Computed values

Compound & Space group & System & Theory & Remark & Result & experimental value \\
\hline
Rb2Nb4Cr2O13 & C2/m & - & PBE+U & - & E_f -2.74 eV/atom & - \\
Mn3Zn2In & P4/mmm & in the Mn3Zn2Al lattice & PBE & - & net spin moment 1.35 μ_B/atom & - \\
PdAu3Sn2 & C2/m & - & PET-MAD-S 1.6 (machine-learned potential) & - & incompressibility 87 GPa & - \\
TiRuO3 & Cc & - & LDA & doubtful: it includes the strain energy of another functional's geometry & energy relative to the R3c phase -0.840 meV per atom & - \\
hcp elemental lithium & P6_3/mmc & sheared by +1.8% between the [11-20] and [1-100] axes & RPBE & without LO-TO splitting & ω_max(Γ) 322 cm^-1 & - \\
Ag2CuO3 & C2/c & +1.5% uniaxial strain along [100] & PBEsol & - & D(E) averaged from about 0.4 eV below to about 0.4 eV above E_F 0.496 states/eV per atom; E_strain 0.468 meV per atom; tension-positive uniaxial stress 0.773 GPa & - \\
InAlP2 & P3m1 & - & PBEsol & - & electron effective mass 0.37 m_e & - \\
emplectite (CuBiS2) & - & (001) biaxial strain, ε_∥ = +3.6%, ε_⊥ = 0 & PBEsol+U & - & computed smallest direct gap 0.775 eV & unstrained CuBiS2 (Pnma): band gap = 1.65 eV (approximate value) \\
antifluorite disodium telluride & - & +1.6% [111] uniaxial strain & PW91 & - & E_strain 0.633 meV per atom; tension-positive uniaxial stress 0.466 GPa & - \\
ZrSi2O6 & C222 & (001) biaxial strain, ε_∥ = +2.4%, ε_⊥ = 0 & SevenNet-0 (machine-learned potential) & - & E_strain 13.85 meV per atom; average in-plane normal stress (+ tensile, − compressive) 5.084 GPa & - \\
boron monoarsenide (BAs) & P6_3/mmc & - & r²SCAN & - & D(E) averaged from about 0.2 eV below to about 0.2 eV above E_F 0.293 states/eV per atom; mean Fermi speed 11.73 10⁵ m/s; E − E_ZB 1155 meV per atom & - \\
TiNbGe2Si2 & C2 & biaxial ε_∥ = -0.8%, (100) plane & r²SCAN & - & D(E) averaged from about 0.2 eV below to about 0.2 eV above E_F 0.268 states/eV per atom & - \\
magnesium monoxide (MgO) & P6_3mc & - & r²SCAN & - & electron effective mass 0.36 m_e & - \\
Mo4RuCo & R-3m & - & PBE & - & D(E) averaged from about 0.2 eV below to about 0.2 eV above E_F 1.404 states/eV per atom & - \\
CuZn7C2 & P4/mmm & - & PET-OMat-S (machine-learned potential) & - & atomic volume 14.3 A^3/atom & - \\
SrPbZr2O6 & Pmm2 & - & PBEsol & - & E_f -2.97 eV/atom & - \\